1. PbIrNb (F-43m, No. 216): HSE06 E_f -0.3 eV per atom
2. Zr2NbTe3SSe2 (Cm, No. 8): optPBE-vdW E_f -1.0 eV per atom
3. Al4B3P3As4 (R3m): PBEsol E_f -0.1 eV per atom
4. SbIr7 (Fm-3m): LDA (remark: doubtful: it includes the strain energy of another functional's geometry) E_f 0.1 eV per atom